DFT results

According to r2SCAN+rVV10, Ru(acac)3 adsorbate on a clean Mo(110) slab (molecular adsorption, coverage 0.65 nm⁻²) (remark: partly dissociated, with a bond stretched by over 18%; at best metastable, as a reacted form is lower in r2SCAN+rVV10) has a q_ads (Bader, net) of -3.24 e, an adsorption-induced work function change of -1.35 eV and an absolute net spin population of the adsorbate from Hirshfeld analysis of 0.00 μB.
According to rev-vdW-DF2, Ru(EtCp)(dmpd) adsorbed on Ru(0001) precovered with 10.1 H per nm² (1.59 nm² cell, dmpd: 2,4-dimethylpentadienyl) (remark: the search may have missed a lower arrangement of the layer) has a total net Bader charge summed over the adsorbate atoms of 0.20 e, a work function change upon adsorption, ΔΦ of -1.33 eV and a harmonic ν_max of the adsorbate of 3146 cm^-1.
According to r2SCAN+rVV10, Co(CO)₃(NO) adsorbate on non-crystalline SiO₂ with an areal density of 4.1 OH groups per nm² (molecular adsorption, coverage 0.69 nm⁻²) (remark: one small patch, and a learned potential made the glass; the surface is metastable, as it has a lower form) has a q_ads (Bader, net) of 0.00 e and an E_vac(after adsorption) − E_vac(before adsorption) of 0.05 eV.
At the r2SCAN+rVV10 level, atomic F adsorbed on Si(111), with one H on each top Si atom (coverage of 0.87 nm⁻²) (remark: a bond of the surface opens) shows a q_ads (Bader, net) of -0.89 e, an E_vac(after adsorption) − E_vac(before adsorption) of 0.21 eV and an absolute net spin population of the adsorbate from Hirshfeld analysis of 0.02 μB.
According to r2SCAN+rVV10, H₂O on bare alpha-Al₂O₃(0001) (molecular adsorption, coverage 0.73 nm⁻²) has a q_ads (Bader, net) of 0.01 e and an E_vac(after adsorption) − E_vac(before adsorption) of -0.38 eV.
At the rev-vdW-DF2 level, Rh(211) with adsorbed PF₂ shows a total net Bader charge summed over the adsorbate atoms of 0.10 e, a ΔΦ upon adsorption (1 adsorbate per 1.07 nm²) of 0.32 eV and a harmonic ν_max of the adsorbate of 813 cm^-1.
According to r2SCAN+rVV10, SiCl₄ on the hydroxylated (1̄11) facet of monoclinic-phase HfO₂ bearing both terminal (2.3 nm⁻²) and bridging (2.3 nm⁻²) OH (molecular adsorption, coverage 0.76 nm⁻²) (remark: at best metastable, as a reacted form is lower in r2SCAN+rVV10) has a q_ads (Bader, net) of 0.05 e and an E_vac(after adsorption) − E_vac(before adsorption) of 0.51 eV.
According to r2SCAN+rVV10, Mo(CO)₆ on clean Ir(111) (molecular adsorption, coverage 0.98 nm⁻²) (remark: at best metastable, as a reacted form is lower in r2SCAN+rVV10) has a q_ads (Bader, net) of -0.21 e and an adsorption-induced work function change of 0.20 eV.
At the r2SCAN+rVV10 level, SiMe2Cl2 adsorbed on TiN(111), with a full layer of NH in the places of the next N (coverage 1.08 per nm², intact) (remark: an idealized termination) shows a q_ads (Bader, net) of -0.01 e and an adsorption-induced work function change of 0.62 eV.